First-principles data

[ωB97M-V/C-PCM//B3LYP-D4] the aqueous cleavage of the Hf-O bond of Hf(OH)3-OZr(OH)3 (a cluster model of doped or mixed HfO2) by OH⁻, 3 further explicit waters, etchant at 1 mol/L, hydrolysis (remark: this method missed its lab check; includes the metal's uptake of water; the metal may hold too few waters; forms with a further bridge, which can be much lower, were left out): relative Gibbs energy of the pre-reactive complex (25 °C, separated reactants as zero) = -194.6 kJ mol⁻¹, G(TS) − ΣG(isolated reactants) for Hf–O bond cleavage at 25 °C = -122.1 kJ mol⁻¹
[r2SCAN on HSE06 geometries] monoclinic HfO2 in P21/c, Lu on Hf's site next to Nb on Hf's site, charge -1, spin 1/2, about C1 symmetry, nucleus: Hf with 7 O at 2.01 to 2.27 Å, 3.4 Å from the atom with the most spin (remark: hardly checked against measurements for such a metal; the isotropic part lacks core polarization): isotropic component of the ¹⁷⁷Hf hyperfine tensor = 4.83 MHz, ¹⁷⁷Hf anisotropic hyperfine parameter b (A∥ = a + 2b) = 0.49 MHz
[transition-state theory with Eckart tunneling on PBE0-D3(BJ)//ωB97X-D3(BJ)] the gas-phase insertion TaH3Cp2 + SiHCl → TaH2(SiH2Cl)Cp2 (remark: the same calculation in ωB97M-V missed its lab check on rates; in ωB97M-V at 300 °C it's limited by collisions, so only an upper bound; overstated, as the saddle lies below the reactants; may be far slower at low pressure): log10 of the high-pressure-limit rate constant (cm³ molecule⁻¹ s⁻¹) at 100 °C = -9.5, log10 of the high-pressure-limit rate constant (cm³ molecule⁻¹ s⁻¹) at 200 °C = -9.5, log10 of the high-pressure-limit rate constant (cm³ molecule⁻¹ s⁻¹) at 300 °C = -9.4, log10 of the high-pressure-limit rate constant (cm³ molecule⁻¹ s⁻¹) at 400 °C = -9.4
[HSE06 ΔSCF on r2SCAN+rVV10 geometries] fluorinated anatase TiO2(101), with 5.2 terminal F and 5.2 bridging F per nm², C atom (bonded to 2 H, O and C) of intact adsorbed EtOH, coverage 0.86 per nm² (remark: its lab check passed, but had no case like this): C 1s BE (vs. E_vac of the adsorbate-free surface, one-point calibration to experiment) = 292.99 eV
[rev-vdW-DF2//r2SCAN+rVV10] Si(111), with one Br on each top Si atom, etch step (*Si)3SiBr + Cl(g) → Si-Cl-Si, with the radical bridging the two atoms whose bond has parted (Cl• breaking the Si-Si back bond), 1.15 nm² cell (remark: not checked against measurements; the gas has taken charge in one state, which semilocal DFT tends to put too low; without the halogen atom's spin-orbit coupling): initial-state adsorption energy E_ads (negative values indicate binding) = -0.66 eV
[r2SCAN+rVV10] Pd_6 on clean β-Si3N4(0001), lowest-energy isomer identified, without surface reaction (remark: this method missed its lab check; a larger cell may hold a lower, longer shape; this method wrongly makes the bulk metal magnetic; the surface is metastable, as it has a lower form; the flat form isn't level): energy per metal atom referenced to the bulk phase of the metal = 0.16 eV
[r2SCAN ΔSCF on r2SCAN+rVV10 geometries] clean InP(110) slab, N atom (bonded to 2 C and Hf, and to In of the surface) of intact adsorbed HfCp(NMe2)3, adsorbate coverage of 0.68 per nm² (remark: not checked against measurements): core-level N 1s binding-energy shift relative to N bonded to 2 C and Hf in gaseous HfCp(NMe2)3, a mean over 3 such atoms = 0.42 eV, ΔBE_initial(N 1s) vs. N bonded to 2 C and Hf in gas-phase HfCp(NMe2)3, 3-atom mean = 2.01 eV, final-state contribution to the N 1s core-level shift vs. N bonded to 2 C and Hf in gas-phase HfCp(NMe2)3, averaged over 3 such atoms = -1.59 eV
[DFT (r2SCAN)] TaN in P-6m2, interstitial Ge (remark: not checked against measurements; it pushes an atom of N off its site): solution energy of Ge relative to bulk Ge = 10.19 eV
[HSE06 ΔSCF on r2SCAN geometries] amorphous indium zinc oxide with an atomic In:Zn ratio of 1:1, O atom (of a hydroxyl; neighbours In at 2.07 Å (which has 5 O), In at 2.30 Å (6 O), In at 2.47 Å (6 O); H at 1.010 Å; 1.01 Å from the defect) at interstitial H (charge +1; as a hydroxyl; nearest metals In at 2.6 Å, Zn at 2.6 Å, In at 2.6 Å, In at 2.7 Å and In at 3.2 Å) (remark: a learned potential made the glass; without the cell's charged background, about 0.2 eV higher per unit of positive charge): XPS chemical shift ΔEb of the O 1s level relative to its mean in the defect-free film = 1.29 eV
[hybrid DFT (HSE06)] m-ZrO2, Mg_Zr-Ta_Zr, charge 0, spin 1/2, about C1 symmetry, nucleus: O with 3 Zr at 2.03 to 2.18 Å, 2.92 Å from the atom with the most spin (remark: this charge is never the stable one): integrated p spin density inside the atomic PAW sphere = 0.022 electrons
[rev-vdW-DF2] the reaction PF* → F* + P* on Si-terminated Mo5Si3(110) (remark: not checked against measurements): reaction energy for separately adsorbed reactants and products = -1.10 eV
[r2SCAN+rVV10] GaS/CuGaP2Se6 heterostructure (monolayer on polar monolayer), cells: √3×√3 on 1×1, rotation: 30°, strained to fit: polar layer, its dipole: away from GaS, its contact side: without Cu (remark: not checked against measurements): theoretical band gap Eg = 1.32 eV
[DFT (r2SCAN)] amorphous In-Zn oxide (In:Zn = 1:5), O atom (bonded to 1 In and 3 Zn; 3.61 Å from the defect) at an O vacancy with one H 2.3 Å away (charge -1; as H on metal; the missing O was bonded to 1 In and 4 Zn; the metals nearest to the vacant site are Zn at 1.5 Å, Zn at 1.7 Å, Zn at 2.0 Å, Zn at 2.4 Å and In at 2.4 Å) (remark: not checked against measurements; a learned potential made the glass; it may ionize in a larger cell; metals trap two of the electrons, and in HSE06 such forms are almost never as stable as charge +1; without the cell's charged background, about 0.2 eV higher per unit of positive charge; with the core hole its sign may differ): initial-state ΔBE(O 1s) vs. the O mean in the defect-free film = -0.14 eV, O 1s binding energy shift in the initial-state approximation, relative to the same atom without the defect = -0.13 eV
[RPBE] Y_1 on Ti(0001) (remark: the same calculation in r2SCAN+rVV10 missed its lab check on barriers): Ea for hopping along the fast-diffusion direction = 0.057 eV
[DFT (PBEsol)] rhombohedral calcium silicide (CaSi2) in R-3m, No. 166, randomly distributed substitutional Si on Ca sites, Ca-site fraction 18%, overall site fraction 6.1/100 (remark: many defects may have changed form on relaxing; not fully relaxed): mass density = 2.52 g/cm3, volume change relative to the perfect crystal with the same number of lattice sites (uncertainty at least 0.5 percentage points) = -3.2 %
[HSE06 on r2SCAN geometries] substitutionally Al-doped w-CdSe (P6₃mc), Al_Cd at 2.78% site fraction of the Cd sublattice, 4.9×10²⁰ cm⁻³, regular array of uncharged dopant atoms, r2SCAN+rVV10-optimized cell of the undoped host, spin-orbit effects omitted (remark: this method missed its lab check): electron optical mass parallel to c for the rigid-band host at equal carrier concentration = 0.294 m₀, conductivity effective mass perpendicular to c (pristine host, rigid-band model, same electron density) = 0.326 m₀
[LAK + defect scattering theory] tetragonal Al-Ti compound Al3Ti in I4/mmm, No. 139, N_i-Vac_Al, V_Al at Wyckoff 4d, D0₂₂ (Al3Ti-type) (remark: not checked against measurements): isotropic average of the dilute-limit defect resistivity per at.% = 25.0 μΩ cm per at.%
[DFT (PBEsol)] interstitial B at the coincidence interface of Si-terminated NiSi2(111) with O-terminated α-quartz SiO2(0001), one solute atom per 0.88 nm², matched at 7:4 surface cells, rotated by 19.1°, SiO2 strained by 2.4% and 2.4% (remark: the same calculation in r2SCAN missed its lab check; an idealized interface, with no sites tried inside the SiO2; the partner has distorted; may depend strongly on the coverage; the conductor would break within itself first; the bare oxygen-rich face may have a lower form): free-surface minus interface segregation energy per solute atom (Rice-Wang, negative = embrittling), with the solute on the NiSi2 fracture surface = -0.42 eV
[HSE06 on r2SCAN geometries] amorphous indium gallium oxide with an atomic In:Ga ratio of 1:5, O atom (bonded to 1 In and 2 Ga; 3.43 Å from the defect) at an O vacancy with two H 4.2 and 7.2 Å away (charge +2; as one H on metal and a hydroxyl; the missing O was bonded to 3 Ga; the metals nearest to the vacant site are Ga at 1.9 Å, Ga at 2.2 Å, Ga at 2.3 Å, Ga at 3.0 Å and Ga at 3.0 Å) (remark: such values missed their lab check; a learned potential made the glass): ¹⁷O quadrupolar coupling constant C_Q = 5.81 MHz
[PBEsol on r2SCAN+rVV10 geometries] perovskite polymorph of NaTaO3, (110)-oriented film under 0% biaxial strain, space group P-1, pseudocubic setting with a ≤ b (remark: not checked against measurements): average BEC of Na along a = 1.07 e, mean Na BEC along b = 1.09 e, average Born effective charge of Na along the c axis = 1.07 e, average BEC of Ta along a = 8.30 e, mean Ta BEC along b = 8.32 e, average Born effective charge of Ta along the c axis = 8.30 e
[hybrid DFT (HSE06)] α-Al2O3 in R-3c, interstitial Ni, net spin 1 μB at charge +1 and 0 μB at charge 0: ΔQ in the one-dimensional configuration coordinate diagram (+1/0) = 6.51 amu^½ Å, maximum atomic displacement between charge states +1 and 0 = 0.78 angstrom
[DFT (r2SCAN)] Ti2N in P42/mnm, Zn migration by the interstitial mechanism: transition-state zinc magnetic moment = 0 μB, defect relaxation volume in the saddle-point configuration = 12.0 Å³, d_min(Zn-Ti) at the TS = 2.23 angstrom, d_min(Zn-N) at the TS = 2.51 angstrom
[ωB97M-V//ωB97X-D3(BJ)] gas-phase dissociative ionization e⁻ + CrO2(OiPr)2 → CrO(OiPr)2 + O⁺ + 2 e⁻ (remark: not checked against measurements; the double hybrid and the other functionals disagree): thermochemical threshold at 0 K = 17.83 eV
[optB88-vdW//rev-vdW-DF2] the reaction cyclo[C(CH3)(SiH)CHCHCHCH]* → (MeCp)* + SiH* on Si-terminated HfSi(210) (axes b < c < a) (remark: not checked against measurements): reaction energy for separately adsorbed reactants and products = -0.61 eV
[hybrid DFT (HSE06)] orthorhombic Si2N2O in Cmc2_1, No. 36, F_O-P_Si, charge -1, spin 1/2, about C1 symmetry, nucleus: P with 3 N at 1.74 to 2.13 Å and 1 Si at 2.49 Å, part of the defect and with the most spin (remark: this charge is never the stable one; the isotropic part lacks core polarization): ³¹P isotropic hyperfine interaction a_iso = 241 MHz, ³¹P anisotropic hyperfine coupling constant b (A∥ = a + 2b) = 183 MHz
[PBEsol on HSE06 geometries] 4H-SiC in P6_3mc, No. 186, As_Si-Cl_C, 4H polytype, charge +1, spin 1/2, on the hexagonal site of C and the hexagonal site of Si, about Cs symmetry, nucleus: Si with 4 C at 1.88 to 1.90 Å, 2.65 Å from the atom with the most spin, mean of 2 alike (remark: the isotropic part lacks core polarization): A_iso(²⁹Si) = -27.8 MHz, silicon-29 dipolar hyperfine coupling constant (A∥ − A_iso)/2 = -1.17 MHz
[rev-vdW-DF2] AlH3(N(CH3)3)(ads) on Mo(110) at a preadsorbed Cl coverage of 8.0 nm⁻², supercell area of 1.12 nm² (remark: the layer rearranges into a higher form than its reference, and a lower one may exist; it may split as it lands): q_ads (Bader) = 0.40 e, adsorption-induced work function shift Δφ = -1.14 eV, wavenumber of the stiffest harmonic adsorbate mode = 3062 cm⁻¹
[ωB97M-V//ωB97X-D3(BJ)] gas-phase dissociative ionization e⁻ + Hf(OMe)4(NMe3) → Hf(OMe)4 + NMe3⁺ + 2 e⁻ (remark: not checked against measurements): thermochemical threshold at 0 K = 8.53 eV
[DFT (r2SCAN)] Pt2Al3 in P-3m1, free-standing 0.75 nm diameter [10-10] nanowire, 20 atoms per repeat, as Al12Pt8 (remark: partly reconstructed from the ideal cut; a lower structure may have been missed): Fermi-level density of states D(EF) after broadening (EF lying in the energy gap) = 0.128 states/(eV atom)
[transition-state theory on PBEsol] one adsorbed chromium atom at a step with a triangular microfacet (B type) on the (111) surface of platinum (remark: the same calculation in r2SCAN+rVV10 missed its lab check on barriers): terrace diffusion hop rate per path at 25 °C = 3.1e+09 s⁻¹, terrace diffusion hop rate per path at 100 °C = 1.2e+10 s⁻¹, terrace diffusion hop rate per path at 250 °C = 5.7e+10 s⁻¹, terrace diffusion hop rate per path at 400 °C = 1.4e+11 s⁻¹
[rev-vdW-DF2] nanosheet of InSe with 3 quadruple layers arranged as AbbA BccB CaaC, registry given bottom first, anions in caps (remark: not checked against measurements; sensitive to the choice of valence shells): per-interface interlayer cohesive energy = 15.87 meV/Å^2
[r2SCAN+rVV10//rev-vdW-DF2] surface step N,N,N′,N′-tetramethylethylenediamine* → CH3N(CH3)CH2CHN(CH3)CH3* + H* on Co/Si-terminated CoSi2(110), tmeda: tetramethylethylenediamine (remark: the same calculation in rev-vdW-DF2 missed its lab check): forward barrier Ea,fwd, referenced to the adsorbed reactant = 0.92 eV, transition-state energy relative to the gas-phase reactant = -0.79 eV